## gaseous CoH⁻, quartet, anion of: cobalt monohydride
r²SCAN-D4//ωB97X-D3(BJ) results
remark: the doublet is spin-contaminated, so the true gap may differ much; a ground state's spin is unsure
electronic energy of the doublet relative to the quartet: 0.27 eV

## gas-phase dissociation ZrCpBr → ZrCp + Br
r²SCAN-D4//ωB97X-D3(BJ) results
remark: not checked against measurements; a ground state's spin is unsure
bond dissociation energy at 0 K: 4.93 eV

## reaction H2* → 2 H* on Ru(0001) precovered with 1.9 dmbd per nm², 1.59 nm² cell, dmbd: 2,3-dimethylbutadiene
rev-vdW-DF2 results
remark: this method missed its lab check on clean surfaces' barriers
reverse activation barrier from the separately adsorbed products: 0.78 eV
energy of the transition state relative to the gas-phase reactant: -0.47 eV

## amorphous mixed oxide of indium, gallium and zinc in the atomic proportions 3:1:2, In atom (bonded to 4 O; 3.01 Å from the defect) at an O vacancy holding one H (charge -1; as H on metal; the missing O was bonded to 3 In; nearest metals In at 1.5 Å, In at 2.2 Å, Ga at 2.5 Å, In at 2.7 Å and In at 3.5 Å)
LAK on r²SCAN geometries results
remark: such values missed their lab check, which had only other elements; a learned potential made the glass; it may ionize in a larger cell; metals trap two of the electrons, and in HSE06 such forms are almost never as stable as charge +1; includes a lasting rearrangement of the glass
quadrupole coupling C_Q of ¹¹⁵In: 238 MHz

## bare RuAl (110) substrate, C atom (bonded to 3 C and Ru) of intact adsorbed Ru(EtCp)2, at a coverage of 1.00/nm²
r²SCAN ΔSCF on r²SCAN+rVV10 geometries results
remark: not checked against measurements; partly dissociated, with a bond stretched by over 18%; at best metastable, as a reacted form is lower
core-level C 1s binding-energy shift (relative to C bonded to 3 C and Ru in gaseous Ru(EtCp)2, after adding the adsorbate-free surface's work function): -0.56 eV
initial-state part of the C 1s shift (relative to C bonded to 3 C and Ru in gaseous Ru(EtCp)2, after adding the adsorbate-free surface's work function): 1.88 eV
final-state (screening) part of the C 1s shift (relative to C bonded to 3 C and Ru in gaseous Ru(EtCp)2, after adding the adsorbate-free surface's work function): -2.44 eV

## cubic AsGa, oxygen-for-arsenic substitution, charge state +1
r²SCAN results
on-site force constant of O (softest direction): 3.8 eV/Å²
on-site force constant of O (intermediate direction): 9.7 eV/Å²
on-site force constant of O (stiffest direction): 9.7 eV/Å²

## freestanding ZrO2 membrane with (100) faces and 6 cation layers, derived from the monoclinic P21/c polymorph, 1 substitutional (NH)_O per 28 Å² of each surface
r²SCAN+rVV10 results
remark: not checked against measurements
mean bond length in cation layer 1 (counted from the surface, mean of both faces): 2.105 Å
mean bond length in cation layer 2 (counted from the surface, mean of both faces): 2.150 Å
mean bond length in cation layer 3 (counted from the surface, mean of both faces): 2.144 Å

## InGaZnO4 in the amorphous phase, Zn atom (bonded to 4 O and 1 H; to 4 O without the defect; 1.74 Å from the defect) at interstitial H (charge -1; as H on metal; nearest metals Zn at 1.6 Å, Zn at 1.7 Å, Zn at 3.0 Å, Ga at 3.1 Å and Zn at 3.2 Å)
r²SCAN results
remark: such values missed their lab check; a learned potential made the glass; usually not the lowest form at this charge
quadrupole coupling C_Q of ⁶⁷Zn: 32.6 MHz
field-gradient asymmetry η: 0.89

## H-covered Si(001)-2×1, with one C atom just under the site, reaction H* + H* → H2(g) (recombinative desorption) at neighbouring atoms of two dimers in one row (Si-H and Si-H), 2.36 nm² cell
transition-state theory on RPBE//r²SCAN+rVV10 results
remark: r2SCAN+rVV10 missed its lab check on barriers
log10 of the rate constant of crossing the barrier in s⁻¹ (400 °C): -4.5
log10 of the rate constant of crossing the barrier in s⁻¹ (600 °C): -0.4
log10 of the rate constant of crossing the barrier in s⁻¹ (800 °C): 2.3
log10 of the rate constant of crossing the barrier in s⁻¹ (1000 °C): 4.1

## ordered InAs0.25P0.75 in P-43m, no. 215, tantalum at an interstitial site, chemically ordered alloy
DD-RSH-CAM results
remark: a lower state may be missing; a charge may not be stable; this method missed its lab check
highest stable charge: 5 e

## shorted MIM capacitor with a wurtzite Al0.67Sc0.33N(0001) dielectric and Pt(111) electrodes, 8 cation planes thick, ordered alloy with zigzag chains of the rarer cation, fcc Pt strained to fit the film, abrupt single-domain model, with 2/3 N added for each outermost cation at its top interface, polarized away from the top interface, planes counted from the interface that the polarization points away from
r²SCAN+rVV10 results
remark: not checked against measurements; an electrode reconstructed
mean cation Bader charge in cation plane 7: 2.23 e
mean cation Bader charge in cation plane 8: 2.19 e

## hydrogenated silicon nitride glass (SiN:H, H atomic fraction 20%) represented by Si44N62H26, reaction Si-N + HF → Si-F + H-N of one molecule with one Si-N bond, TS, one representative scissile bond (originally 1.8 Å), attacked Si centre bound to 4 N, leaving-group N bound to 3 Si at 113° and 140° to the scissile bond
r²SCAN+rVV10 results
remark: the glass is a bond-switching model; the attacked bond doesn't fully break; a higher saddle may lie on the way
imaginary wavenumber with the rest of the glass held still: 44 cm-1
distance from the attacked Si to the leaving N: 1.94 Å
distance from the attacked Si to the molecule's F: 2.26 Å
distance from the molecule's F to the transferred H: 1.44 Å
distance from the leaving N to the transferred H: 1.10 Å

## aqueous [Zn(C2H6O2)(H2O)4]²⁺ ion, octahedral, singlet, ligand bound by 2 alcohol OH, protonated at coordinated alcohol O ×2; ligand, in any protonation state: ethylene glycol
B3LYP-D4/C-PCM with no outer waters results
highest harmonic wavenumber: 3821 cm-1

## amorphous Ta2O5 surface with an OH density of 4.7 nm⁻², reaction MoOCl4 → MoOCl3* + Cl* (with one of the surface's O pulled off it and onto the Mo), 1.27 nm² surface unit cell
rev-vdW-DF2//r²SCAN+rVV10 results
remark: r2SCAN+rVV10 missed its lab check on barriers; a lower path may exist; includes a surface proton's move; one patch of a glass that a learned potential made; the slab has a lower form
activation barrier (from the adsorbed state): 0.46 eV

## Re(0001) at a terrace loading of 8.6 F/nm², etch step *ReF5 + *F → ReF6(g) (the Re is an adatom, and takes F from the terrace), surface unit cell of 1.05 nm²
transition-state theory on rev-vdW-DF2//r²SCAN+rVV10 results
remark: not checked against measurements; the products lie above the transition state
log10 of the rate constant of crossing the barrier in s⁻¹ (25 °C): -9.0
log10 of the rate constant of crossing the barrier in s⁻¹ (250 °C): 0.2
log10 of the rate constant of crossing the barrier in s⁻¹ (600 °C): 5.1

## amorphous HfO2 film on amorphous Al2O3, O atom (bonded to 3 Hf at 2.06 to 2.12 Å; 1.5 Å from the defect's centre; 5.9 Å into the amorphous HfO2 from the interface) at interstitial H (charge +1; 4.7 Å into the amorphous HfO2 from the interface) in a stack
HSE06 ΔSCF results
remark: atoms' shifts narrowly missed their lab check; one small model of the interface
core-level O 1s binding-energy shift (relative to the same atom without the defect): 0.47 eV